First-principles data

HSE predicts that a neutral missing Ti atom (V(Ti)) in tetragonal TiRu4Al3 (I4/mmm) (32-site supercell, all Δμ = 0 relative to the elemental phases) (remark: doubtful: it includes the strain energy of another functional's geometry) has a formation enthalpy of 6.45 eV.
MVS gives a (001) slab of monoclinic ZrTa8Nb2 (C2/m) (7.1 Å thick film) a work function of 3.81 eV.
GGA-PBEsol gives a (100) slab of orthorhombic TiV2WN2 (Imm2) (3.9 Å thick film) a work function of 3.50 eV.
HSE gives a thin (001)-oriented layer of Sr2NF (approximately 13 Å thick) a calculated Eg of 1.68 eV.
r²SCAN gives a (100) slab of tetragonal MgZn4Se5 (I-4) (4.5 Å thick film) a surface energy γ of 0.62 J/m².
OFR2 gives a neutral B-on-P antisite (site 4 of 4) in B3P2Sb (P3m1) (48-atom cell) (remark: doubtful: the moment doesn't fit the electron count, so bands are partly filled on this k-mesh) a M_tot per cell of 0.734 μB and a largest atomic spin magnetic moment of 0.090 μB.
HSE predicts that Ag substituting for Ca in RbCaH3 (Pm-3m) (1 in 8) (remark: doubtful: it includes the strain energy of another functional's geometry) has a substitution energy E_sub of 4.33 eV.
LDA predicts that a neutral missing P atom (V(P)) (site 1 of 5) in triclinic Ga4Al6P5Sb5 (P1) (40-site supercell, all Δμ = 0 relative to the elemental phases) (remark: doubtful: it includes the strain energy of another functional's geometry) has a formation enthalpy of 3.70 eV.
r2SCAN+D3(BJ) predicts that S-site I (I(S)) (site 2 of 3) in triclinic Re2S3Te (P-1) (on 1 of 18 sublattice sites) has a substitution energy E_sub of 2.43 eV.
HSE predicts that a (110) slab of tetragonal La2BiTe (I41/amd) (9.2 Å thick film) has a work function of 3.07 eV.
HSE gives a (001) slab of monoclinic Cu6Zn5Ge (P2/m) (6.4 Å thick film) (remark: doubtful) an electronic DOS in a window of about ±0.2 eV centered on the Fermi energy of 0.243 states/eV per atom.
SevenNet-l3i5 (machine-learned potential) predicts that BaAgBiSe3 (P21/m) (remark: without LO-TO splitting) has a highest-frequency Γ mode without LO–TO splitting of 144 cm-1.
MN12-SX gives tetragonal Mg3BN3 (P4/mmm) a median photon energy of the optical transitions of 8.779 eV.
SevenNet-l3i5 (machine-learned potential) gives Si-site As (As(Si)) in hexagonal Ti6GaSi (P-6m2) (on 1 of 6 sublattice sites) a substitution energy E_sub of -0.33 eV.
LDA predicts that a neutral missing Al atom (V(Al)) (site 3 of 3) in tetragonal Al6PAs5 (P-4m2) (48-site supercell, all Δμ = 0 relative to the elemental phases) (remark: doubtful: it includes the strain energy of another functional's geometry) has a formation enthalpy of 3.61 eV.
r²SCAN gives tetragonal Mg2Cd3S5 (I-4m2) a volume of 24.2 A^3/atom.
LDA gives a neutral S vacancy (site 4 of 4) in Zr2NbMoS8 (Imm2) (24-atom cell) an electronic DOS in a window of about ±0.4 eV centered on the Fermi energy of 0.431 states/eV per atom.
r²SCAN predicts that the (100) surface of GdNiO3 (Pnma) (10.9 Å film) has a magnetic moment of 1.60 μ_B/atom.
HSE gives a neutral H interstitial defect (H(i)) in tetragonal La2Zn3MnGe4 (P-4m2) (30-site supercell, all Δμ = 0 relative to the elemental phases) (remark: doubtful: it includes the strain energy of another functional's geometry) a formation enthalpy of 0.72 eV.
GGA-PBEsol gives Al-site Cd (Cd(Al)) (next to 5 Al, 8 Cu and 1 Zr) in monoclinic ZrCu7Al5 (Cm) (on 1 of 10 sublattice sites) an electronic DOS in a window of about ±0.4 eV centered on the Fermi energy of 0.315 states/eV per atom.
vdW-DF-cx gives a (11-20) slab of trigonal Cd2HgSSe2 (P3m1) (8.5 Å thick film) an EA of 4.61 eV.
MACE-MPA-0 (machine-learned potential) gives a (100) slab of tetragonal SrCuGaSi2 (I-4m2) (4.3 Å thick film) a surface energy γ of 0.76 J/m².
r2SCAN+D3(BJ)-ATM predicts that a neutral missing Sc atom (V(Sc)) (next to 3 P and 3 S) in triclinic Sc6P2S3O (P-1) (36-site supercell, all Δμ = 0 relative to the elemental phases) has a formation enthalpy of 2.92 eV.
HLE17 predicts that a (101) slab of tetragonal ScV2Ga4 (I4/mmm) (12.0 Å thick film) has a work function of 5.16 eV.